{"formula": "orthorhombic Hf2Ti2Mn3Ir", "sg": "#47", "xc": "r²SCAN", "remark": "doubtful", "calculated band gap [eV]": 0.0}
{"formula": "rhombohedral KNa2SbCl6", "sg": "#146", "case": "neutral K_i center, 30-atom host supercell, chemical potentials taken from the elemental phases", "xc": "MS0", "remark": "doubtful: it includes the strain energy of another functional's geometry", "defect formation energy [eV]": -0.5}
{"formula": "monoclinic Pd2Cu3", "sg": "#12", "case": "Au_Pd center, 1 of 12 replaced", "xc": "r²SCAN", "density of states within about 0.4 eV of the Fermi level [states/eV per atom]": 0.355}
{"formula": "Y3Cu3Sb4", "sg": "I-43d", "case": "Ge substituting for Sb, 1 in 16", "xc": "LDA", "remark": "doubtful: it includes the strain energy of another functional's geometry", "substitution energy [eV]": 0.8}